First-principles data

Q: What does r2SCAN+D3(BJ) give for a sheet of NiI3 (R-3) (2 layers)?
A: The average nearest-neighbor distance is 2.643 Å, the thickness excluding van der Waals radii is 9.688 Å and the average spacing between adjacent layers is 6.596 Å.

Q: What does HSE06 give for the (112̄0) surface of trigonal GaAl₃P₃As (P3m1, no. 156) (5.8 Å thick)?
A: The average nearest-neighbor distance is 2.343 Å, the vertical distance between the film's topmost and bottommost nuclei is 4.458 Å and the min. internuclear distance is 2.300 Å.

Q: What does PBEsol give for the (11-20) surface of RbScGeBr6 (P312) (10.5 Å film)?
A: The average nearest-neighbor distance is 2.656 Å, the vertical distance between the film's topmost and bottommost nuclei is 10.55 Å and the min. internuclear distance is 2.468 Å.

Task: estimate the PBEsol result for a (100) surface slab of hafnium silicide Hf₂Si (about 10 Å thick, with zirconium in place of the outermost hafnium).
Answer: average nearest-neighbor distance 2.676 Å, thickness excluding van der Waals radii 8.380 Å and substituent–host nearest-neighbor distance in the film 2.670 Å

Q: What does r2SCAN give for the (010) surface of orthorhombic gold antimonide Au₃Sb₂ (Pbam, no. 55) (4.2 Å thick)?
A: The average nearest-neighbor distance is 2.609 Å, the vertical distance between the film's topmost and bottommost nuclei is 2.554 Å and the min. internuclear distance is 2.598 Å.

Task: estimate the r2SCAN result for the (100) surface of tetragonal intermetallic Hf₄Fe (I4/m, no. 87) (7.7 Å thick).
Answer: average nearest-neighbor distance 2.646 Å, vertical distance between the film's topmost and bottommost nuclei 6.779 Å and min. internuclear distance 2.550 Å

Task: estimate the r2SCAN result for the (10-10) surface of SrPt2CuSi2 (P-3m1) (7.2 Å film).
Answer: average nearest-neighbor distance 2.482 Å, vertical distance between the film's topmost and bottommost nuclei 5.694 Å and min. internuclear distance 2.254 Å

Q: What does r2SCAN give for the (112̄0) surface of trigonal strontium lanthanum platinum arsenide SrLaPt₂As₂ (P3̄m1, no. 164) (8.6 Å thick)?
A: The average nearest-neighbor distance is 2.663 Å, the vertical distance between the film's topmost and bottommost nuclei is 6.871 Å and the min. internuclear distance is 2.438 Å.

Task: estimate the rVV10 result for an ultrathin sheet of rhombohedral LaAuSTe (R3̄m, no. 166) (layer number N = 1).
Answer: average nearest-neighbor distance 2.808 Å, thickness excluding van der Waals radii 8.884 Å and unit cell dimension a 4.710 Å

Q: What does r2SCAN give for the (100) surface of ZrPt7Si2 (I4/mmm) (6.0 Å film)?
A: The average nearest-neighbor distance is 2.504 Å, the vertical distance between the film's topmost and bottommost nuclei is 4.018 Å and the min. internuclear distance is 2.414 Å.

Q: What does HSE06 give for the (100) surface of tetragonal potassium indium bromide K₃InBr₄ (I4/mmm, no. 139) (13.1 Å thick)?
A: The average nearest-neighbor distance is 3.239 Å, the vertical distance between the film's topmost and bottommost nuclei is 10.16 Å and the min. internuclear distance is 3.066 Å.

Q: What does r2SCAN give for the (100) surface of tetragonal yttrium scandium arsenide Y₄ScAs₅ (I4/m, no. 87) (9.0 Å thick)?
A: The average nearest-neighbor distance is 2.759 Å, the vertical distance between the film's topmost and bottommost nuclei is 8.461 Å and the min. internuclear distance is 2.612 Å.